Simulation summary

formula; symmetry; case; method; remark; result
NiNbTaSi₂; #8; -; BEEF-vdW; -; volume 14.3 Å³/atom
SiSn; #199; -; DFT-HSE06; doubtful: it includes the strain energy of another functional's geometry; formation energy 0.39 eV/atom
BaPd2P4; I4/mmm; (100) surface, 13.6 Å film; rVV10; -; computed band gap 0.00 eV
orthorhombic PdS2; Pbca; sheet, 2 layers; rev-vdW-DF2; -; electron affinity 4.68 eV
Mo2RhPt; Pmm2; neutral Pt-on-Rh antisite, 32-atom cell, from the pure elements; PET-OMAD-S (machine-learned potential); -; formation energy -0.33 eV
Sn₂TaSe₆; #12; -; rVV10; without LO-TO splitting; highest zone-center phonon frequency 210 cm-1
VWPt6; P-6m2; neutral H interstitial, 24-atom cell; DFT-HSE06; -; density of states within about 0.4 eV of the Fermi level 0.380 states/eV per atom
Hf3PtSe8; P-3m1; -; M05-2X; -; "computed widest gap near the Fermi level 2.981 eV; computed gap between filled and empty levels 2.981 eV"
Ba₂CN₂I₂; #12; (010) face, 4.7 Å thick film; DFT-r2SCAN; -; surface energy 0.25 J/m2
ReNaF₆; #225; (001) face, 12.6 Å thick film; DFT-HSE06; -; net magnetic moment 0.25 μB/atom
InKSbH; #160; -; DFT-HSE06; -; "computed widest gap near the Fermi level 1.483 eV; computed gap between filled and empty levels 1.483 eV"
SnSi7C8; C2; neutral C vacancy (site 3 of 4), 48-atom cell, from the pure elements; SevenNet-l3i5 (machine-learned potential); -; formation energy 2.90 eV